[HSE06 on r2SCAN geometries] In-Ga-Zn oxide (amorphous, 10:1:1 metal atomic ratio), O atom (bonded to 3 In; 3.24 Å from the defect) at interstitial H (charge -1; as H on metal; nearest metals Zn at 1.8 Å, In at 2.0 Å, In at 2.1 Å, Zn at 3.2 Å and In at 3.3 Å) (remark: such values missed their lab check; a learned potential made the glass; usually not the lowest form at this charge): nuclear quadrupole coupling constant C_Q of ¹⁷O = 6.03 MHz
[LAK on r2SCAN geometries] amorphous In-Ga-Zn oxide (In:Ga:Zn = 3:1:2), O atom (bonded to 2 In and 1 Ga; 3.98 Å from the defect) at interstitial H (charge -1; as a hydroxyl; nearest metals Zn at 2.3 Å, Ga at 2.4 Å, Zn at 2.7 Å, In at 2.8 Å and Ga at 2.8 Å) (remark: such values missed their lab check; a learned potential made the glass; it may ionize in a larger cell; metals trap two of the electrons, and in HSE06 such forms are almost never as stable as charge +1; includes a lasting rearrangement of the glass): nuclear quadrupole coupling constant C_Q of ¹⁷O = 5.36 MHz
[DFT (r2SCAN)] InGaZnO4 in a low-density amorphous state at 4.75 g/cm³, O atom (bonded to 2 In, 1 Ga and 1 Zn at 1.87 to 2.22 Å), defect-free, quenched sample 4 (remark: such values missed their lab check; a learned potential made the glass): nuclear quadrupole coupling constant C_Q of ¹⁷O = -2.27 MHz, asymmetry η_Q of the quadrupole coupling tensor = 0.27
[LAK on r2SCAN geometries] In-Ga-Zn oxide (amorphous, 1:2:1 metal atomic ratio), O atom (bonded to 2 Ga and 1 Zn; 2.52 Å from the defect) at interstitial H (charge -1; as H on metal; nearest metals Ga at 1.7 Å, Zn at 1.7 Å, Ga at 2.5 Å, Zn at 2.7 Å and Ga at 3.0 Å) (remark: such values missed their lab check; a learned potential made the glass; usually not the lowest form at this charge; includes a lasting rearrangement of the glass): nuclear quadrupole coupling constant C_Q of ¹⁷O = 4.43 MHz
[HSE06 on r2SCAN geometries] amorphous In-Zn oxide (In:Zn = 1:1), O atom (bonded to 1 In and 3 Zn; 3.09 Å from the defect) at an O vacancy holding one H (charge +1; as H on metal; the missing O was bonded to 4 In; nearest metals In at 2.1 Å, In at 2.2 Å, In at 2.8 Å, Zn at 3.2 Å and In at 3.2 Å) (remark: such values missed their lab check; a learned potential made the glass; includes a lasting rearrangement of the glass): nuclear quadrupole coupling constant C_Q of ¹⁷O = 4.06 MHz
[DFT (r2SCAN)] non-crystalline In-Ga oxide of metal composition In:Ga = 1:1, O atom (bonded to 2 In and 2 Ga; 2.76 Å from the defect) at an O vacancy (charge +2; the missing O was bonded to 2 In and 1 Ga; nearest metals In at 2.2 Å, In at 2.4 Å, Ga at 2.8 Å, Ga at 3.1 Å and Ga at 3.4 Å) (remark: such values missed their lab check; a learned potential made the glass; includes a lasting rearrangement of the glass): nuclear quadrupole coupling constant C_Q of ¹⁷O = -2.79 MHz, asymmetry η_Q of the quadrupole coupling tensor = 0.41
[LAK on r2SCAN geometries] In-Ga-Zn oxide (amorphous, 3:2:1 metal atomic ratio), O atom (bonded to 1 In and 2 Ga at 1.81 to 2.16 Å), defect-free, quenched sample 1 (remark: such values missed their lab check; a learned potential made the glass; the sign means little, as η is near 1): nuclear quadrupole coupling constant C_Q of ¹⁷O = -3.85 MHz
[HSE06 on r2SCAN geometries] amorphous In2O3 (a-In2O3), O atom (bonded to 3 In; 1.64 Å from the defect) at interstitial H (charge +1; as a hydroxyl; nearest metals In at 2.5 Å, In at 2.5 Å, In at 2.7 Å, In at 2.8 Å and In at 2.9 Å) (remark: such values missed their lab check; a learned potential made the glass): nuclear quadrupole coupling constant C_Q of ¹⁷O = 4.05 MHz